Computed values

The reaction [C5H7O2]* + TiCl4 → Cl* + [C5H7O2]TiCl3* at a full inhibitor layer of acetylacetone (enol) (bound by Hacac → C5H7O2* + ½ H2; 3.4 per nm²), less one molecule per cell, on bare TiN(100) (1.78 nm² cell) was studied in r2SCAN+rVV10 (remark: not checked against measurements; from a constrained structure, not a true saddle; the adsorbed precursor is ionized, so this holds only at about one per cell), where its activation energy from the adsorbed state equals 0.15 eV.
Within rev-vdW-DF2//r2SCAN+rVV10, the reaction H* + H* → H2(g) (recombinative desorption) at the two atoms of one dimer (Si-H and Si-H) on Si(001)-(2×1):H with a single P atom directly beneath the reaction site (lateral cell area of 2.36 nm²) (remark: r2SCAN+rVV10 missed its lab check on barriers) is found to have a ΔE‡ of 2.11 eV and a ΔE‡_rev (adsorbed products) of 1.03 eV.
The reaction Ge-H* + ZnEt2 → Ge-ZnEt* + C2H6 (ligand exchange on a hydrogen-ended surface) on H-terminated Ge(100)-(2×1) with one H per dimer atom (lateral cell area of 1.28 nm²) was studied in HSE06-D3(BJ)//r2SCAN+rVV10 (remark: not checked against measurements), where its activation barrier relative to the adsorbed state equals 1.19 eV, its apparent barrier referenced to separated reactants equals 0.50 eV, its ΔE‡_rev (adsorbed products) equals 2.18 eV and its ΔE‡_overall, largest rise from any state to a subsequent one, desorption step included equals 1.19 eV.
The reaction O-H* + Si(nPr)(OMe)3 → O-Si(OMe)3* + C3H8 (first ligand exchange) on α-cristobalite SiO2(101) with 4.9 single silanols per nm² (1.63 nm² cell) was studied in ωB97M-V//r2SCAN+rVV10 with a CCSD(T) cluster correction (remark: r2SCAN+rVV10 missed its lab check on barriers; a higher saddle may lie on the way), where its activation barrier relative to the adsorbed state equals 2.29 eV, its apparent barrier referenced to separated reactants equals 1.12 eV and its ΔE‡_rev (adsorbed products) equals 3.28 eV.
The reaction H* + H* → H2(g) (recombinative desorption; both atoms leave one Si atom) with both atoms from the first of two neighbouring top atoms that aren't dimerised (SiH-H and SiH-H) on H/Si(001)-(2×1) with ε∥ = −3.0% (lateral cell area of 2.22 nm²) was studied in HSE06-D3(BJ)//r2SCAN+rVV10 (remark: r2SCAN+rVV10 missed its lab check on barriers), where its ΔE‡ equals 2.00 eV, its ΔE‡_rev (adsorbed products) equals 0.42 eV and its ΔE‡_overall, largest rise from any state to a subsequent one, desorption step included equals 2.00 eV.
The reaction Ru(acac)2(CO)2 → Ru(acac)2(CO)* + CO (Ru(acac)2(CO)2 = bis(acetylacetonato)dicarbonylruthenium) on β-Si3N4(0001) with 6.0 × 10¹⁴ cm⁻² OH and 6.0 × 10¹⁴ cm⁻² NH (slab cell with a surface area of 1.50 nm²) was studied in optB88-vdW//r2SCAN+rVV10 (remark: r2SCAN+rVV10 missed its lab check on barriers; a lower path may exist; the saddle may be that of another motion; the slab has a lower form), where its activation energy from the adsorbed state equals 2.02 eV and its transition-state energy referenced to the reactants at infinite separation equals 0.95 eV.
The reaction HfCp2Me2 → Hf(C5H5)2Me* + Me* (with further changes of bonds; HfCp2Me2 = bis(cyclopentadienyl)dimethylhafnium) on bare C54-TiSi2(001) (1.57 nm² cell) was studied in RPBE//r2SCAN+rVV10 (remark: r2SCAN+rVV10 missed its lab check on barriers; a lower path may exist; a lower, reacted state exists; the slab has a lower form), where its activation energy from the adsorbed state equals 1.03 eV.
The reaction C4H10O3P* + H* → BuPO3H2 at a full inhibitor layer of butylphosphonic acid (bound by BuPO3H2 + OH* → PC4H10O3* + H2O; 3.3 per nm²) on non-crystalline HfO2 with 6.7 surface OH groups per square nanometer (slab cell with a surface area of 1.19 nm²) was studied in rev-vdW-DF2//r2SCAN+rVV10 (remark: r2SCAN+rVV10 missed its lab check on layers' densities and losses; an unconfirmed saddle; one patch of a glass that a learned potential made; other bonds change too), where its energy barrier to reaction equals 0.71 eV.
The reaction BuSH → SBu* + H* (by S-H scission; BuSH = butanethiol) on clean TiC(100) (slab cell with a surface area of 1.21 nm²) was studied in RPBE//r2SCAN+rVV10 (remark: r2SCAN+rVV10 missed its lab check on barriers), where its activation energy from the adsorbed state equals 0.41 eV and its transition-state energy referenced to the reactants at infinite separation equals 0.51 eV.
The reaction Si-Si + HF → Si-F + H-Si of one molecule with one Si-Si bond in hydrogenated amorphous silicon carbide (SiC:H) with 42% H (modelled as Si40C44H60) (at the bond with the lowest transition state found) was studied in PBE0-D3(BJ) on r2SCAN+rVV10 geometries (remark: barely checked against measurements; the glass is a bond-switching model; probably about 0.2 eV too low, to judge by coupled cluster on molecules), where its E_act with respect to the molecule's most favorable state next to the bond equals 1.22 eV.
The reaction H* + Cl* → HCl(g) (recombinative desorption) at the two atoms of one dimer (Si-H and Ge-Cl) on otherwise clean Si(001)-2×1 (2.36 nm² cell) was studied in rev-vdW-DF2//r2SCAN+rVV10 (remark: r2SCAN+rVV10 missed its lab check on barriers; no saddle was found), where its ΔE‡ equals 2.02 eV.
Within HSE06-D3(BJ)//r2SCAN+rVV10, the reaction Si (adatom) + In (top layer) → Si (top layer) + In (adatom) (an adatom's exchange into the top layer) on clean InAs (110) facet (lateral cell area of 1.57 nm²) (remark: not checked against measurements) is found to have a ΔE‡ of 0.47 eV and a backward reaction barrier of 1.61 eV.
Within PBE0-D3(BJ) on r2SCAN+rVV10 geometries, the reaction Si-F + HF → Si-F + HF of one molecule with one Si-F bond in fluorosilicate glass (SiOF) with 7% F (modelled as Si36F8O68) (at the bond with the lowest transition state found) (remark: barely checked against measurements; the glass is a bond-switching model; probably about 0.2 eV too low, to judge by coupled cluster on molecules) is found to have an E_act with respect to the molecule's most favorable state next to the bond of 1.50 eV.
Within rev-vdW-DF2//r2SCAN+rVV10, the reaction Mo(cht)(CO)3 → C10H7MoO3* + H* (by C-H scission; Mo(cht)(CO)3 = tricarbonyl(cycloheptatriene)molybdenum) on Cu (111), bare (slab cell with a surface area of 0.88 nm²) (remark: r2SCAN+rVV10 missed its lab check on barriers; crowded by its periodic images; the adsorbed molecule has a nearly broken bond) is found to have an activation energy from the adsorbed state of 0.76 eV.
Within RPBE//r2SCAN+rVV10, the reaction AlCl3(g) → AlCl2* + Cl* (dissociative adsorption; AlCl2 goes to the N atom and Cl to the Al atom) at two bonded surface atoms (bare Al and bare N) on clean AlN(10-10) (1.23 nm² cell) (remark: r2SCAN+rVV10 missed its lab check on barriers) is found to have an activation barrier relative to the adsorbed state of 0.09 eV, an apparent barrier referenced to separated reactants of -2.77 eV and a backward reaction barrier of 0.27 eV.
The reaction H* + H* → H2(g) (recombinative desorption) at the two atoms of one dimer (Si-H and Sn-H) on hydrogen-covered silicon (001) 2×1 surface (lateral cell area of 2.36 nm²) was studied in HSE06-D3(BJ)//r2SCAN+rVV10 with a CCSD(T) cluster correction (remark: r2SCAN+rVV10 missed its lab check on barriers; a higher saddle may lie on the way; the surface rearranged as it relaxed), where its ΔE‡ equals 2.05 eV and its ΔE‡_rev (adsorbed products) equals 0.63 eV.